DFT results

Compound, Case, Method, Remark, ¹⁷O quadrupolar coupling constant C_Q [MHz]
non-crystalline InGaZnO4, "O atom (bonded to 3 In and 1 Zn; 3.39 Å from the defect) at interstitial H (charge -1; as a hydroxyl; nearest metals In at 2.5 Å, In at 2.5 Å, In at 2.6 Å, Zn at 2.9 Å and Ga at 3.1 Å)", HSE06 on r²SCAN geometries, "such values missed their lab check; a learned potential made the glass; metals trap two of the electrons, and in HSE06 such forms are almost never as stable as charge +1; includes a lasting rearrangement of the glass", 4.78